Calculated properties

Crystal; Symmetry; Method; Remark; E_f [eV per atom]
monoclinic Sn3Bi6Sb2As; C2/m, #12; optPBE-vdW; -; 0.08
Mn3V2PtC2; Cm; MACE-MPA-0 (machine-learned potential); -; -0.28
WPt2Ni2; C2/m; GGA-PBEsol; -; -0.25
rhombohedral In3Ga4P7; R3m, #160; r2SCAN+SOC; doubtful: it includes the strain energy of another functional's geometry; -0.42
Ca3W2N6; I4/mmm; HSE; doubtful: it includes the strain energy of another functional's geometry; -0.89
trigonal WCoNi2Si5; P3m1, #156; GGA-PBEsol; -; -0.35
tetragonal RuNi2Pt2Pd; I-4m2, #119; optB88-vdW; doubtful: it includes the strain energy of another functional's geometry; 0.01
trigonal Ti2Co3Ga; P-3m1, #164; MACE-MPA-0 (machine-learned potential); -; -0.48